First-principles data

MnGa (No. 63), +3.6% shear strain between [100] and [010]
functional: PET-OMat-S (machine-learned potential)
remark: without LO-TO splitting
top zone-centre optical mode: 265 1/cm

WS₃ (tungsten(VI) sulfide) (No. 14)
functional: DFT-PBEsol
theoretical density: 4.819 g/cc
average nearest-neighbor distance: 2.196 Å
lattice constant a: 8.187 Å
unit-cell parameter b: 8.187 Å
lattice constant c: 14.12 Å
interaxial angle β in the conventional cell: 125.4 deg

Ta₂GaC (No. 160)
functional: GAM
ρλ perpendicular to the c-axis: 9.603 10⁻¹⁶ Ω m²
ρ_0λ along c: 43.68 10⁻¹⁶ Ω m²

GeC (germanium carbide) (No. 166), +3% biaxial strain in the (10-10) plane
functional: OFR2
calculated minimum direct energy gap: 1.382 eV

MgCN₂ (magnesium carbodiimide) (No. 194), +4.5% shear strain between [1-100] and [0001]
functional: HISS
calculated E_g: 5.66 eV

Si₃C₂ (No. 8), -0.8% biaxial strain in the (001) plane
functional: DFT-PBEsol
remark: without LO-TO splitting
top zone-centre optical mode: 991 1/cm

HfTiNbAu (P4mm)
functional: DFT-r2SCAN
lowest Γ-point phonon frequency excluding acoustic modes (imaginary reported as negative): 99.46 1/cm

scheelite zirconium orthogermanate
functional: MS2
remark: doubtful: it includes the strain energy of another functional's geometry
E_f: -2.65 eV per atom